[B3LYP-D4/C-PCM] the first transition state in the aqueous cleavage of the W-O bond of WO2(OH)-OWO2OH (a cluster model of WO3) by H3PO4, no further explicit waters, etchant at 1 mol/L, a path on which the metal first binds the new group; at this point: W-O forms: internuclear distance of the scissile W–O bond to the leaving group = 1.892 Å, imaginary frequency magnitude = 69 cm-1, W···O distance for the bond being formed = 3.041 Å, bond angle between the attacking and departing groups = 80 °